Calculated properties

glassy InGaZnO4, Zn atom (bonded to 4 O; 3.36 Å from the defect) at an O vacancy holding one H (charge -1; as H on metal; the missing O was bonded to 1 Ga and 2 Zn; nearest metals Ga at 1.8 Å, Zn at 2.1 Å, In at 2.5 Å, Zn at 3.0 Å and Zn at 3.4 Å) by r2SCAN meta-GGA (remark: such values missed their lab check; a learned potential made the glass; metals trap two of the electrons, and in HSE06 such forms are almost never as stable as charge +1; includes a lasting rearrangement of the glass) => QCC C_Q for Zn-67 -21.4 MHz, EFG tensor asymmetry 0.83